DFT results

Q: What does r²SCAN on HSE06 geometries give for substitutional lithium on the hafnium site in m-HfO2 (charge -2, spin 1/2, about C1 symmetry, nucleus: Hf with 7 O at 2.03 to 2.22 Å, 2.14 Å from the atom with the most spin) (remark: this charge is never the stable one; the isotropic part lacks core polarization)?
A: The A_iso(¹⁷⁷Hf) is -21.7 MHz and the axial hyperfine constant b of hafnium-177 with A∥ = a + 2b is -0.84 MHz.

Task: estimate the PBEsol on HSE06 geometries result for substitutional carbon on the oxygen site in ordered Hf0.5Zr0.5O2 (Pc) (polar orthorhombic phase, Hf and Zr in alternate (001) planes, charge +3, spin 1/2, on the O site with 2 Hf and 2 Zr at a mean 2.19 Å, about C1 symmetry, nucleus: Hf with 6 O at 2.03 to 2.29 Å and 1 C at 2.26 Å, 2.26 Å from the atom with the most spin) (remark: the isotropic part lacks core polarization).
Answer: A_iso(¹⁷⁷Hf) 34.4 MHz and axial hyperfine constant b of hafnium-177 with A∥ = a + 2b 10.2 MHz